MnCo4In5 (space group P4/mmm) / AM05 / total magnetic moment per atom 0.24 μ_B/atom